Calculated properties

QSGW run on Ba₂CdSeO₆ in Fm-3m, on the lattice of Ba2MgSeO6 finished: theoretical band gap E_g = 3.39 eV